Simulation summary

- tetragonal YNiSi (space group I41md, no. 109): r2SCAN meta-GGA G-modulus 54 GPa, Young's modulus 141 GPa
- chalcopyrite BeSiAs2 (space group I-42d, no. 122): r2SCAN+rVV10 G-modulus 64 GPa, Young's modulus 154 GPa
- rhombohedral AlVO3 (space group R-3, no. 148): r2SCAN+U G-modulus 115 GPa, Young's modulus 297 GPa
- tetragonal Be6BPO4N4 (space group P-42m, no. 111): r2SCAN+rVV10 G-modulus 204 GPa, Young's modulus 482 GPa
- orthorhombic OsPt2 (space group Immm, no. 71): r2SCAN meta-GGA G-modulus 139 GPa, Young's modulus 366 GPa
- Dy2Ge2O7 (space group Fd-3m): r2SCAN meta-GGA G-modulus 126 GPa, Young's modulus 318 GPa
- cubic NbNi4Cu4InGa6 (space group P-43m, no. 215): r2SCAN+rVV10 G-modulus 40 GPa, Young's modulus 110 GPa
- rhombohedral Hf3N2 (space group R3m, no. 160): r2SCAN meta-GGA G-modulus 103 GPa, Young's modulus 265 GPa
- monoclinic Co4GeAs3 (space group Pm, no. 6): r2SCAN meta-GGA G-modulus 96 GPa, Young's modulus 242 GPa
- rhombohedral AlSe (space group R3m, no. 160): r2SCAN+rVV10 G-modulus 19 GPa, Young's modulus 47 GPa
- orthorhombic CuAsSe (space group Pbcn, no. 60): r2SCAN meta-GGA G-modulus 29 GPa, Young's modulus 75 GPa
- rhombohedral Ti6Ru7Be (space group R-3, no. 148): r2SCAN meta-GGA G-modulus 107 GPa, Young's modulus 278 GPa